GaNbTa2N (Cmc2_1) by DFT-PBEsol → polycrystalline longitudinal elastic wave velocity v_l 5.455 km/s, polycrystalline transverse sound velocity 2.892 km/s, elastic-constant Debye temperature T_D 398.0 K